DFT results

With DFT (LDA), we obtain for monoclinic (P21/c) HfO2 (clamped to the polar phase's (011) plane at -2% biaxial strain, in its own lowest orientation) (remark: not checked against measurements) a film energy relative to the polar orthorhombic phase (Pca2_1) film of -36.7 meV per formula unit.